Computed values

r²SCAN+rVV10 and r²SCAN predicts that Y3Au3Bi4 in I-43d has an electron Frohlich coupling of 0.091, an electron polaron binding of 1.3 meV, an electron polaron mass of 0.18 m_e, a hole Frohlich coupling of 0.192, a hole polaron binding of 2.8 meV and a hole polaron mass of 0.74 m_e.
DFT-r2SCAN gives Li3CeSb2 in P-3m1 (at 600 K) a lattice thermal conductivity of 2.1 W/(m K), an isotopically pure lattice thermal conductivity of 2.1 W/(m K), a lattice thermal conductivity in 100 nm grains of 1.7 W/(m K), a lattice thermal diffusivity of 1.2 mm²/s, an isochoric heat capacity of 1.77 MJ/(m³ K) and a heat capacity weighted anharmonic linewidth percent of frequency of 6.7.